Computed values

With BEEF-vdW on rev-vdW-DF2 geometries, we obtain for an ordered monolayer of the carboxylic acid C13H23F3O2 (R-COOH → RCOO* + ½ H2, R = 12,12,12-trifluorododecyl) on bare Ni(111) (3.85 molecules per nm², 1 per cell) (remark: not checked against measurements; uncertain by about 0.2 μB) a change in the ferromagnetic slab's spin moment on coating of 0.1 μB per molecule.